{"formula": "GeH2(OMe)(NH2), 200 °C", "xc": "B3LYP-D3(BJ)", "saddle energy on oxide [eV]": 0.17, "reaction energy on oxide [eV]": -0.49}
{"formula": "(methylamino)trimethylsilane at 200 °C", "xc": "PySCF (B3LYP, small basis)", "saddle energy on oxide [eV]": 0.60, "reaction energy on oxide [eV]": -0.68, "log10 of the slower surface's coated share": -10.6}
{"formula": "BCl3 in a process run at 100 °C", "xc": "PySCF (B3LYP, small basis)", "saddle energy on oxide [eV]": 0.41, "reaction energy on oxide [eV]": -0.56, "log10 of the selectivity for oxide": -3.69, "log10 of the slower surface's coated share": -3.20}
{"formula": "N-(trimethylgermyl)dimethylamine at a process temperature of 100 °C", "xc": "PySCF (B3LYP, small basis)", "saddle energy on oxide [eV]": 0.31, "reaction energy on oxide [eV]": -0.62, "log10 of the selectivity for oxide": 12.8}
{"formula": "GeHMeCl2, 200 °C", "xc": "PySCF (B3LYP, small basis)", "saddle energy on oxide [eV]": 0.61, "reaction energy on oxide [eV]": 0.27, "log10 of the selectivity for oxide": -4.79, "log10 of the exposure that coats the hole, in Pa·s": 3.84}
{"formula": "GeEt3(NMe2), 250 °C", "xc": "Our DFT code (PBE-D3)", "saddle energy on oxide [eV]": 0.06, "reaction energy on oxide [eV]": -0.62, "log10 of the selectivity for oxide": 7.64, "log10 of the slower surface's coated share": -7.16}
{"formula": "(t-C4H9)2Si(CH3)(OCH3) at T = 400 °C", "xc": "B3LYP-D3(BJ)", "saddle energy on oxide [eV]": 1.13, "reaction energy on oxide [eV]": -0.45}
{"formula": "SiH3(NCC(F)(F)F), 200 °C", "xc": "Our DFT code (PBE-D3)", "saddle energy on oxide [eV]": 0.52, "reaction energy on oxide [eV]": -0.56, "log10 of the selectivity for oxide": 3.14, "log10 of the slower surface's coated share": -2.65}
{"formula": "SiHMe2(N1CCCC1), 100 °C", "xc": "Our DFT code (PBE-D3)", "saddle energy on oxide [eV]": 0.06, "reaction energy on oxide [eV]": -0.59, "log10 of the selectivity for oxide": 9.73}